| compound | space group | case | method | remark | result |
|---|---|---|---|---|---|
| Zn3Ca | No. 194 | - | r²SCAN | - | spin polarisation of the current, negative for the minority spin 0.0 % |
| SnHgRb2Se4 | No. 121 | - | r²SCAN | - | formation energy -0.9 eV per atom |
| BeCuGe2SiAs5 | No. 1 | - | HSE | - | calculated band gap 1.1 eV |
| BiSrO2Cl | No. 123 | - | r2SCAN+rVV10 | - | static dielectric constant 24 |
| Ca2Pd | Pnma | - | r²SCAN | - | net magnetic moment 0.0 μB per atom |
| cubic Cu3N | - | temperature: 300, doping: 20 | r2SCAN's bands with HSE06's correction to the gap (without spin-orbit coupling) | - | calculated band gap of the bands used, negative for an overlap 0.86 eV |
| AlBaGeF | No. 156 | - | r2SCAN+rVV10 | - | calculated band gap 0.7 eV |
| BeV2C2 | No. 194 | - | DFT-LDA | - | volume 8 Å³ per atom |
| La2Pt2I | P-6m2 | - | r2SCANh | - | density 8.67 g/cm³ |
| SnLaKSe3 | No. 62 | - | HSE | - | calculated least direct gap 1.35 eV; calculated band gap with spin-orbit coupling 1.31 eV; density 4.59 g/cm³; energy above competing phases 12 meV/atom |
| Hf2MgN3 | No. 164 | - | GGA-PBEsol | - | resistivity at 300 K 38 μΩ cm |
| KPH2S4 | P21 | - | r2SCAN+rVV10 | - | density 1.85 g/cm³; cohesive energy 3.21 eV/atom |
| cubic perovskite CaCsCl3 | No. 221 | - | r²SCAN | - | electronic permittivity 2.66 |
| Ta3Si2 | No. 127 | - | r²SCAN | - | net magnetic moment 0.0 μB per atom |
| PdCs2Se2 | No. 71 | - | r2SCAN+rVV10 | with a line 88% as strong at 193 cm⁻¹ | frequency of the strongest Raman line 164 cm⁻¹ |
| Zn2PtRh | No. 225 | - | r²SCAN | - | net magnetic moment 0.0 μB per atom |
| BeRh | No. 198 | - | r²SCAN | - | volume 11 Å³ per atom |
| Pt4VBa3 | No. 217 | - | r²SCAN | the magnetic order is undecided | largest atomic moment 1.84 μB; magnetisation 0.00 T; size of the spin polarisation at Fermi level 0.0 %; lead of parallel spins over the best other order -1 meV per magnetic atom |
| Sr2NaIO6 | No. 148 | - | HSE | - | calculated least direct gap 4.96 eV; calculated band gap with spin-orbit coupling 4.80 eV |
| Ag2GeO3 | No. 19 | - | r²SCAN | - | net magnetic moment 0.0 μB per atom |
| ZrCd2Cl5 | No. 87 | - | r2SCAN+D4 | - | density 3.47 g/cm³; energy above competing phases 174 meV/atom; states at Fermi level 0.07 per eV per atom |
| SnP2S7 | No. 5 | - | r2SCAN+rVV10 | - | density 2.55 g/cm³; energy above competing phases 34 meV/atom; cohesive energy 3.51 eV/atom |
| Ba3Ga3SbSi2O14 | P321 | - | r²SCAN | - | electronic permittivity 3.21; lowest optical vibration at Γ 80 cm⁻¹; highest vibration at Γ, with the longitudinal shift 1026 cm⁻¹; mean frequency of the polar vibrations 130 cm⁻¹ |
| LiBC | No. 194 | - | HSE | - | calculated band gap 1.6 eV |